First-principles data

crystal  system  method  result
gas-phase abstraction reaction of WO₂Cl₂ with GeH₃ to give WO₂Cl and GeH₃Cl  -  ωB97M-V//ωB97X-D3(BJ)  Eckart transmission coefficient for the highest-energy transition state at 100 °C 1; Eckart transmission coefficient for the highest-energy transition state at 200 °C 1; Eckart transmission coefficient for the highest-energy transition state at 300 °C 1; Eckart transmission coefficient for the highest-energy transition state at 400 °C 1
vapor-phase ligand metathesis of TaH₂Br₃ with SiH₄ giving TaH₃Br₂ and SiH₃Br  -  ωB97M-V//ωB97X-D3(BJ)  Eckart transmission coefficient for the highest-energy transition state at 100 °C 1; Eckart transmission coefficient for the highest-energy transition state at 200 °C 1; Eckart transmission coefficient for the highest-energy transition state at 300 °C 1; Eckart transmission coefficient for the highest-energy transition state at 400 °C 1
vapor-phase ligand metathesis of WOF₄ with SiH₂Cl₂ giving WH(O)F₃ and SiHCl₂F  -  ωB97M-V//ωB97X-D3(BJ) (ωB97X-V for some structures)  Eckart transmission coefficient for the highest-energy transition state at 100 °C 1; Eckart transmission coefficient for the highest-energy transition state at 200 °C 1; Eckart transmission coefficient for the highest-energy transition state at 300 °C 1; Eckart transmission coefficient for the highest-energy transition state at 400 °C 1
Ti(CH₃O)Br₃ + CH₃OH → Ti(CH₃O)₂Br₂ + HBr (gas-phase protonolysis)  -  ωB97M-V//ωB97X-D3(BJ)  Eckart transmission coefficient for the highest-energy transition state at 100 °C 1.4; Eckart transmission coefficient for the highest-energy transition state at 200 °C 1.2; Eckart transmission coefficient for the highest-energy transition state at 300 °C 1.2; Eckart transmission coefficient for the highest-energy transition state at 400 °C 1.1
Al(CH₃)(OH)Cl + H₂O → Al(OH)₂Cl + CH₄ (gas-phase protonolysis)  -  ωB97M-V//ωB97X-D3(BJ)  Eckart transmission coefficient for the highest-energy transition state at 100 °C 1; Eckart transmission coefficient for the highest-energy transition state at 200 °C 1; Eckart transmission coefficient for the highest-energy transition state at 300 °C 1; Eckart transmission coefficient for the highest-energy transition state at 400 °C 1
the gas-phase oxidative addition Cu(acac) + NH3 → CuH(acac)(NH2)  acac: acetylacetonate  ωB97M-V//ωB97X-D3(BJ)  Eckart tunnelling correction κ (triplet path, highest transition state, 100 °C) 6.4; Eckart tunnelling correction κ (triplet path, highest transition state, 200 °C) 3; Eckart tunnelling correction κ (triplet path, highest transition state, 300 °C) 2.1; Eckart tunnelling correction κ (triplet path, highest transition state, 400 °C) 1.7
gas-phase Ir(acac)(CO)₂ + HBr → IrBr(CO)₂ + Hacac  Hacac: acetylacetone (enol), acac: acetylacetonate  ωB97M-V//ωB97X-D3(BJ)  Eckart transmission coefficient for the highest-energy transition state at 100 °C 1; Eckart transmission coefficient for the highest-energy transition state at 200 °C 1; Eckart transmission coefficient for the highest-energy transition state at 300 °C 1; Eckart transmission coefficient for the highest-energy transition state at 400 °C 1
vapor-phase H₂S addition to OsO₄ producing OsO₃(OH)(SH)  -  ωB97M-V//ωB97X-D3(BJ)  Eckart transmission coefficient for the highest-energy transition state at 100 °C 6.2; Eckart transmission coefficient for the highest-energy transition state at 200 °C 2.8; Eckart transmission coefficient for the highest-energy transition state at 300 °C 2; Eckart transmission coefficient for the highest-energy transition state at 400 °C 1.6
the gas-phase oxygen transfer Rh(EtCp) + N2O → RhO(EtCp) + N2  -  ωB97M-V//ωB97X-D3(BJ)  Eckart tunnelling correction κ (triplet path, highest transition state, 100 °C) 1; Eckart tunnelling correction κ (triplet path, highest transition state, 200 °C) 1; Eckart tunnelling correction κ (triplet path, highest transition state, 300 °C) 1; Eckart tunnelling correction κ (triplet path, highest transition state, 400 °C) 1
the gas-phase ligand exchange NbH3Cl2 + SiH4 → NbH4Cl + SiH3Cl  -  ωB97M-V//ωB97X-D3(BJ)  Eckart transmission coefficient for the highest-energy transition state at 100 °C 1; Eckart transmission coefficient for the highest-energy transition state at 200 °C 1; Eckart transmission coefficient for the highest-energy transition state at 300 °C 1; Eckart transmission coefficient for the highest-energy transition state at 400 °C 1
the gas-phase ligand exchange Mo(CH2CHCH2)4 + AlH3 → MoH(CH2CHCH2)3 + AlH2(CH2CHCH2)  -  ωB97M-V//ωB97X-D3(BJ)  Eckart transmission coefficient for the highest-energy transition state at 100 °C 1; Eckart transmission coefficient for the highest-energy transition state at 200 °C 1; Eckart transmission coefficient for the highest-energy transition state at 300 °C 1; Eckart transmission coefficient for the highest-energy transition state at 400 °C 1
Pt(CH₃)₂(CO)₂ + HBr → Pt(CH₃)Br(CO)₂ + CH₄ (gas-phase protonolysis)  -  ωB97M-V//ωB97X-D3(BJ)  Eckart transmission coefficient for the highest-energy transition state at 100 °C 2.3; Eckart transmission coefficient for the highest-energy transition state at 200 °C 1.6; Eckart transmission coefficient for the highest-energy transition state at 300 °C 1.4; Eckart transmission coefficient for the highest-energy transition state at 400 °C 1.3